Zr$_{2}$Be$_{2}$Zn (space group Cmmm) | r2SCAN | formation energy from the elements -0.26 eV/atom
InBi (space group F-43m) | PBEsol | formation energy from the elements 0.05 eV/atom